- 4H-SiC, Cl_C-Ti_Si, 4H polytype, charge -1, spin 1, on the quasi-cubic site of C and the quasi-cubic site of Si, about Cs symmetry, nucleus: Si with 3 C at 1.82 to 1.84 Å and 1 Cl at 2.22 Å, 3.8 Å from the atom with the most spin, mean of 2 alike: PBEsol on HSE06 geometries (remark: the isotropic part lacks core polarization) Si-29 contact hyperfine constant -21.0 MHz, anisotropic HF interaction constant b for ²⁹Si (defined by A∥ = a + 2b) -2.34 MHz
- diamond cubic Si in Fd-3m, No. 227, Au_Si-In_Si, charge 0, spin 1, about C3v symmetry, nucleus: Si with 4 Si at 2.35 to 2.36 Å, 7.73 Å from the atom with the most spin, mean of 6 alike: DD-PBE0 on HSE06 geometries (remark: the ground state is unsure; the isotropic part lacks core polarization) Si-29 contact hyperfine constant -2.65 MHz, anisotropic HF interaction constant b for ²⁹Si (defined by A∥ = a + 2b) -0.92 MHz